HSE06 hybrid DFT predicts that AgTi (Pmma) (biaxial ε∥ = +2.4%, (010) plane) (remark: doubtful) has an E_strain of 11.84 meV/atom.